{"formula": "Zr3Se2S4", "sg": "P-1", "xc": "TASK", "remark": "doubtful", "CBM effective mass [m₀]": 0.63}
{"formula": "cassiterite (SnO2)", "case": "sheared by +1.2% between the [001] and [100] axes", "observed": "SnO2 (P42/mnm): band gap = 3.6 eV (n-type)", "xc": "GW (G0W0 from PBE)", "computed minimum direct band gap [eV]": 2.276}